YTiF6 (space group Fm-3m), -0.5% biaxial strain in the (110) plane by DFT (r2SCAN) (remark: doubtful: the run may have ended in a false, metastable or unconverged electronic or spin state) -> calculated band gap E_g 0.00 eV
ZrIrNiSn (space group No. 160), uniaxial strain ∥ [11-20]: +1.2% by PET-MAD-S 1.6 (machine-learned potential) -> cell volume per atom 16.7 Å^3/atom
HfW4Se5Te5 (space group No. 156) by r²SCAN+rVV10 -> heat of formation -0.24 eV atom⁻¹
MgHfNbC (space group P2/m) by DFT-PBEsol -> K_0 111 GPa
Nb6Ga2C (space group No. 139) by DFT-PBEsol -> cell volume per atom 15.9 Å^3/atom
C16H4Br4N4 (space group No. 2) by CAM-B3LYP+SOC -> calculated min. direct gap 4.923 eV
CrFe3 (space group No. 223) by DFT-PBEsol (remark: doubtful) -> net spin moment 1.32 Bohr magnetons per atom
InTlBr6 (space group R-3) by hybrid DFT (HSE06) -> calculated band gap E_g 1.42 eV
In2Al6AsPSb6 (space group No. 8), -4.5% isotropic strain within the (001) plane by DFT (r2SCAN) -> strain-induced change in total energy 47.95 meV/atom, mean in-plane stress σ_∥ (positive = tensile) -6.262 GPa
V2Ga3 (space group No. 2) by PET-MAD-S 1.6 (machine-learned potential) -> K_0 122 GPa
Ru2CuAl6 (space group No. 71), in the unit cell of Ag2CuAl6 by DFT-PBEsol -> density of states within about 0.2 eV of the Fermi energy 0.520 states/eV per atom
WCo3 (space group No. 223) by DFT (r2SCAN) -> calculated band gap E_g 0.00 eV
Ca3Mn2N4 (space group No. 12), ISPIN = 1 by WC (remark: doubtful: it includes the strain energy of another functional's geometry) -> energy relative to the FM-initialized state 8.46 meV per Mn atom
YNiGeSi (space group No. 63) by PET-OMat-S (machine-learned potential) -> heat of formation -0.81 eV atom⁻¹
Na2AgTl3S6 (space group No. 12), +2.25% isotropic strain within the (001) plane by DFT-PBEsol -> cell volume per atom 21.7 Å^3/atom
L10 NiPt by PBEsol+DMFT -> calculated band gap E_g 0.00 eV [experiment: Pt0.5Ni0.5 (alloy, disordered fcc, Fm-3m): band gap = 0 eV (a metal, no gap)]